Relaxed structures from a DFT study of Cu on Si's site in SiGe (F-43m)

They can include metastable forms and reference structures, such as a clean host or a free molecule. Learned potentials proposed many of the starting structures, and made any amorphous part.

A periodic cell (CuGe108Si107, charge -3), relaxed in HSE06:
216
Lattice="-0.0001 0 -16.6403 16.6402 0 0.0001 0 -16.6402 0" pbc="T T T"
Si 1.333 -15.272 -15.272
Si 6.918 -15.268 -15.268
Si 12.488 -15.253 -15.253
Si 4.146 -12.496 -15.268
Si 9.706 -12.483 -15.255
Si 15.253 -12.488 -15.253
Si 1.387 -9.707 -15.257
Si 6.93 -9.708 -15.255
Si 12.483 -9.705 -15.255
Si 4.16 -6.925 -15.253
Si 9.708 -6.93 -15.255
Si 15.268 -6.917 -15.268
Si 6.925 -4.16 -15.253
Si 1.44 -4.142 -15.272
Si 12.496 -4.146 -15.268
Si 4.142 -1.44 -15.272
Si 9.707 -1.387 -15.257
Si 15.272 -1.333 -15.272
Ge 0.016 -13.861 -13.861
Ge 5.54 -13.873 -13.873
Ge 11.095 -13.87 -13.87
Ge 2.773 -11.098 -13.871
Ge 8.318 -11.096 -13.869
Ge 13.87 -11.095 -13.87
Ge 0 -8.315 -13.871
Ge 5.543 -8.318 -13.87
Ge 11.096 -8.318 -13.869
Ge 2.758 -5.552 -13.861
Ge 8.318 -5.543 -13.87
Ge 13.873 -5.54 -13.873
Ge 0.005 -2.768 -13.904
Ge 5.552 -2.758 -13.861
Ge 11.098 -2.773 -13.871
Ge 2.768 -0.005 -13.904
Ge 8.315 0 -13.871
Ge 13.861 -0.015 -13.861
Si 4.146 -15.268 -12.496
Si 9.706 -15.255 -12.483
Si 15.253 -15.253 -12.488
Si 1.381 -12.472 -12.472
Si 6.928 -12.485 -12.485
Si 12.482 -12.482 -12.482
Si 4.158 -9.708 -12.483
Si 9.707 -9.707 -12.482
Si 15.255 -9.705 -12.483
Si 1.392 -6.942 -12.472
Si 6.931 -6.931 -12.482
Si 12.485 -6.928 -12.485
Si 4.16 -4.16 -12.488
Si 9.708 -4.158 -12.483
Si 15.268 -4.146 -12.496
Si 1.387 -1.387 -12.501
Si 6.942 -1.392 -12.472
Si 12.472 -1.381 -12.472
Ge 2.773 -13.87 -11.098
Ge 8.318 -13.869 -11.096
Ge 13.87 -13.87 -11.095
Ge 0.001 -11.088 -11.088
Ge 5.545 -11.096 -11.096
Ge 11.095 -11.095 -11.095
Ge 2.772 -8.325 -11.088
Ge 8.319 -8.319 -11.095
Ge 13.869 -8.318 -11.096
Ge 0 -5.543 -11.098
Ge 5.543 -5.543 -11.095
Ge 11.096 -5.545 -11.096
Ge 2.77 -2.77 -11.102
Ge 8.325 -2.772 -11.088
Ge 13.871 -2.773 -11.098
Ge 0.003 -0.003 -11.102
Ge 5.543 0 -11.098
Ge 11.088 -0.001 -11.088
Si 1.387 -15.257 -9.707
Si 6.93 -15.255 -9.708
Si 12.483 -15.255 -9.706
Si 4.158 -12.483 -9.708
Si 9.707 -12.482 -9.707
Si 15.255 -12.483 -9.706
Si 1.387 -9.707 -9.707
Si 6.931 -9.707 -9.707
Si 12.482 -9.707 -9.707
Si 4.158 -6.93 -9.706
Si 9.707 -6.931 -9.707
Si 15.255 -6.93 -9.708
Si 1.387 -4.156 -9.707
Si 6.931 -4.158 -9.706
Si 12.483 -4.158 -9.708
Si 4.156 -1.387 -9.707
Si 9.707 -1.387 -9.707
Si 15.257 -1.387 -9.707
Ge 0 -13.87 -8.315
Ge 5.543 -13.87 -8.318
Ge 11.096 -13.869 -8.318
Ge 2.772 -11.088 -8.326
Ge 8.319 -11.095 -8.319
Ge 13.869 -11.096 -8.318
Ge 0.001 -8.325 -8.325
Ge 5.545 -8.318 -8.318
Ge 11.095 -8.319 -8.319
Ge 2.773 -5.543 -8.315
Ge 8.318 -5.545 -8.318
Ge 13.87 -5.543 -8.318
Ge 0.003 -2.77 -8.312
Ge 5.543 -2.773 -8.315
Ge 11.088 -2.772 -8.325
Ge 2.77 -0.003 -8.312
Ge 8.325 -0.001 -8.325
Ge 13.871 0 -8.315
Si 4.16 -15.253 -6.925
Si 9.708 -15.255 -6.93
Si 15.268 -15.268 -6.917
Si 1.392 -12.472 -6.942
Si 6.931 -12.482 -6.931
Si 12.485 -12.485 -6.928
Si 4.158 -9.705 -6.931
Si 9.707 -9.707 -6.931
Si 15.255 -9.708 -6.93
Si 1.381 -6.942 -6.942
Si 6.928 -6.928 -6.928
Si 12.482 -6.931 -6.931
Si 9.706 -4.158 -6.931
Si 15.253 -4.16 -6.925
Si 4.146 -4.146 -6.918
Si 1.387 -1.387 -6.913
Si 6.942 -1.381 -6.942
Si 12.472 -1.392 -6.942
Ge 2.758 -13.861 -5.553
Ge 0.016 -5.552 -5.552
Ge 13.861 -2.758 -5.552
Ge 5.552 -0.015 -5.552
Ge 8.318 -13.87 -5.543
Ge 13.873 -13.873 -5.54
Ge 0 -11.098 -5.543
Ge 5.543 -11.095 -5.543
Ge 11.096 -11.096 -5.545
Ge 2.773 -8.315 -5.543
Ge 8.318 -8.318 -5.545
Ge 13.87 -8.318 -5.543
Ge 5.54 -5.54 -5.54
Ge 11.095 -5.543 -5.543
Ge 2.768 -2.768 -5.509
Ge 8.315 -2.773 -5.543
Ge 0.006 -0.005 -5.509
Ge 11.098 0 -5.543
Si 6.925 -15.253 -4.16
Si 4.16 -12.488 -4.16
Si 9.708 -12.483 -4.158
Si 1.387 -9.707 -4.156
Si 6.931 -9.705 -4.158
Si 12.483 -9.708 -4.158
Si 9.706 -6.93 -4.158
Si 15.253 -6.925 -4.16
Si 12.488 -4.16 -4.16
Si 9.707 -1.387 -4.156
Si 1.44 -15.272 -4.142
Si 12.496 -15.268 -4.146
Si 15.268 -12.496 -4.146
Si 4.146 -6.917 -4.146
Si 1.333 -4.142 -4.142
Si 6.918 -4.146 -4.146
Si 15.272 -1.44 -4.142
Si 4.142 -1.333 -4.142
Ge 0.006 -13.904 -2.768
Ge 5.552 -13.861 -2.758
Ge 11.098 -13.87 -2.773
Ge 2.77 -11.102 -2.77
Ge 8.325 -11.088 -2.772
Ge 13.871 -11.098 -2.773
Ge 0.003 -8.312 -2.77
Ge 5.543 -8.315 -2.773
Ge 11.088 -8.325 -2.772
Ge 13.861 -5.552 -2.758
Ge 2.768 -5.509 -2.768
Ge 8.316 -5.543 -2.773
Ge 5.509 -2.768 -2.768
Ge 11.102 -2.77 -2.77
Ge 8.312 -0.003 -2.77
Ge 13.905 -0.005 -2.768
Ge 0.058 -2.715 -2.715
Ge 2.715 -0.058 -2.715
Si 4.142 -15.272 -1.44
Si 9.707 -15.257 -1.387
Si 1.387 -12.5 -1.387
Si 6.942 -12.472 -1.392
Si 12.472 -12.472 -1.381
Si 4.156 -9.707 -1.387
Si 9.707 -9.707 -1.387
Si 15.257 -9.707 -1.387
Si 1.387 -6.913 -1.387
Si 6.942 -6.942 -1.381
Si 12.472 -6.942 -1.392
Si 9.707 -4.156 -1.387
Si 15.272 -4.142 -1.44
Cu 1.387 -1.387 -1.387
Si 6.913 -1.387 -1.387
Si 12.501 -1.387 -1.387
Si 15.272 -15.271 -1.333
Si 4.142 -4.142 -1.333
Ge 2.715 -2.715 -0.058
Ge 0.058 -0.058 -0.058
Ge 2.768 -13.904 -0.006
Ge 8.316 -13.87 0
Ge 13.861 -13.861 -0.016
Ge 0.003 -11.102 -0.003
Ge 5.543 -11.098 0
Ge 11.088 -11.088 -0.001
Ge 2.77 -8.312 -0.003
Ge 8.325 -8.325 -0.001
Ge 13.871 -8.315 0
Ge 5.552 -5.552 -0.016
Ge 0.006 -5.509 -0.006
Ge 11.098 -5.543 0
Ge 8.312 -2.77 -0.003
Ge 13.904 -2.768 -0.005
Ge 5.509 -0.005 -0.005
Ge 11.102 -0.003 -0.003
